| Formula | Case | Method | Remark | Mean radius R1 of the first coordination shell of C [Å] | C displacement from the substitutional site [Å] | ⟨dNN⟩ of the replaced atom in the pure host [Å] |
|---|---|---|---|---|---|---|
| F-43m AlP host with carbon incorporated at 3.12% of the phosphorus lattice positions (7.6×10²⁰ cm⁻³) | periodic array of neutral dopants, at the undoped r2SCAN lattice, site symmetry -43m | r²SCAN | not checked against measurements | 2.012 | 0.00 | 2.372 |